First-principles data

MgAuZn (space group Imma) was studied in r2SCAN, where its average volume per atom equals 17.2 Å3/atom.
Within HSE06, CsRbAu2Br2F4 (space group Cm) is found to have a calculated E$_g$ of 2.29 eV.
Within r2SCAN, monoclinic TaNa$_3$SeS$_3$ (space group Cm) is found to have a formation energy of -1.28 eV atom⁻¹.
orthorhombic W$_3$Ta (space group Immm) ((001)-plane biaxial strain: -2%) was studied in PET-OMAD-S (machine-learned potential), where its average volume per atom equals 15.8 Å3/atom.
rhombohedral SnAg$_3$Ca$_2$ (space group R$\bar{3}$m) was studied in SevenNet-l3i5 (machine-learned potential), where its elastic stiffness coefficient c$_{44}$ equals 13.36 GPa, its Poisson's ratio (Voigt–Reuss–Hill average) equals 0.346, its aggregate compressional wave velocity V$_P$ equals 3.404 km/s, its transverse wave speed c$_T$ in a polycrystalline solid equals 1.651 km/s and its θ$_D$ from the mean sound velocity equals 192.2 K.
trigonal GaPb$_2$La$_3$ (space group P$\bar{3}$m1) was studied in PET-MAD-S 1.6 (machine-learned potential), where its formation energy equals -0.64 eV atom⁻¹.
Within PBEsol, monoclinic Sb$_2$O$_5$ (space group C2/c) is found to have a formation energy of -1.30 eV atom⁻¹. When it is measured, the formation enthalpy is -971.9 kJ/mol (298 K).
Within PBEsol, orthorhombic NbTiCN (space group Pmm2) is found to have a calculated E$_g$ of 0.00 eV.
Within HSE06, Fr2SnCl4 (space group I4/mmm) is found to have a calculated smallest valence-to-conduction band gap at the same k-point of 2.252 eV.
orthorhombic AlB$_2$N$_3$ (space group Imm2) (at 6 GPa) was studied in BEEF-vdW, where its average volume per atom equals 7.2 Å3/atom.
Within SG4, tetragonal Rh$_3$Nb$_2$Ta (space group P4/mmm) is found to have a density of states within about 0.2 eV of the Fermi energy of 0.790 states/eV per atom.
Within r²SCANh, Li2NbBiO6 (space group R-3) is found to have an average volume per atom of 11.0 Å3/atom.
tetragonal Pb$_4$SSe$_2$Te (space group P4/mmm) ((001)-plane biaxial strain: +1%) was studied in AM05, where its average volume per atom equals 30.0 Å3/atom.
LiTlZrF6 (space group P312) was studied in PBEsol, where its average volume per atom equals 17.0 Å3/atom.
Within r2SCAN, monoclinic Sc$_2$Ag$_2$S$_3$Se (space group C2) is found to have a calculated E$_g$ of 1.98 eV.
trigonal B$_4$NP$_2$Sb (space group P3m1) was studied in PET-OMat-S (machine-learned potential) (remark: without LO-TO splitting), where its maximum zone-center phonon frequency (no LO-TO splitting) equals 882 cm⁻¹.